Within DFT-r2SCAN, the (001) face of Cs₄PrDy₂BiSeS₇ (No. 8) is found to have a surface energy of 0.41 J m-2.
Within DFT-r2SCAN, Ni2Al3Si (R3m) is found to have a B_0 of 136 GPa.
Within r2SCAN+rVV10, BaPtP₂O₇ (No. 52) is found to have an atomic volume of 14.4 A^3/atom.
CdGa₂SiP₄ (No. 121) (temperature: 300) was studied in Boltzmann equation in PET-MAD, on a structure that the potential relaxed and DFT didn't, where its orientationally averaged κ_ph at T = 300 K from the BTE with MLIP force constants equals 18.93 W/m-K, its κ_ph at 300 K along the most thermally conductive direction, from the BTE using a machine learning potential (MLP) equals 19.83 W/m-K, its lattice contribution to the thermal conductivity at 300 K, minimized over direction (Boltzmann equation, ML interatomic potential) equals 17.13 W/m-K, its ratio of maximum to minimum directional lattice thermal conductivity at 300 K from the Boltzmann transport equation with a machine learning interatomic potential equals 1.16, its MLIP-BTE average κ_lat at 300 K with no isotope scattering equals 19.61 W/m-K and its mean relative phonon linewidth at 300 K (BTE, machine-learning potential) equals 0.78 %.